Simulation summary

| formula | space group | theory | remark | result |
|---|---|---|---|---|
| HfZrPtN | P-6m2 | r2SCAN | - | V/N 15.6 Å^3/atom |
| SrBi2O6 | P-31m | r2SCAN | without LO-TO splitting | maximum zone-center phonon frequency (no LO-TO splitting) 578 cm⁻¹ |